DFT results

TiYSb (space group P4/nmm) by DFT (r2SCAN) => density 6.143 g/cc, ⟨dNN⟩ 2.941 angstrom, lattice parameter a 4.195 angstrom, lattice parameter c 7.942 angstrom, average of the 8 shortest interatomic distances from the Ti site 2.921 angstrom
Sn7Si (space group R3m), +1.5% biaxial strain in the (11-20) plane, other dimensions held by PET-OMAD-S (machine-learned potential) => minimum optical phonon frequency ω_min at the Γ point (imaginary modes negative) 27.32 1/cm
cubic perovskite NbBaO3 by DFT (r2SCAN) (remark: without LO-TO splitting) => top zone-centre optical mode 524 1/cm
Ga5P4Sb (space group I-4m2) by N12 (remark: without LO-TO splitting) => top zone-centre optical mode 376 1/cm
KPtO6I (space group P312), +1.5% biaxial strain in the (11-20) plane by SCAN+rVV10 => average volume per atom 15.5 Å³ per atom
CaSF (space group C2/m) by DFT (LDA) => minimum optical phonon frequency ω_min at the Γ point (imaginary modes negative) 79.92 1/cm
rutile germanium(IV) oxide, +4.5% shear strain between [001] and [110] by DFT (r2SCAN) => ⟨dNN⟩ 1.862 angstrom, minimum first-shell distance around Ge 1.846 angstrom, longest center-to-vertex distance in the Ge coordination polyhedron 1.910 angstrom
ZnAgAu2 (space group Pm) by PET-OMAD-S (machine-learned potential) => ΔEf -0.10 eV atom⁻¹
Al2BeTe3Se (space group P1), -3% uniaxial strain along [100] by hybrid DFT (HSE06) => calculated band gap 2.38 eV
GaIn6SbAs6 (space group R3m) by DFT (LDA) (remark: doubtful: it includes the strain energy of another functional's geometry) => ΔEf -0.22 eV atom⁻¹
ZrAuCu (space group P-6m2) by DFT (LDA) => average volume per atom 15.9 Å³ per atom
Ru3Sc2Ta (space group P4/mmm), on the lattice of TaTi2Ru3 by WC => mean density of states in a window of roughly ±0.2 eV centred on EF 0.289 states/eV per atom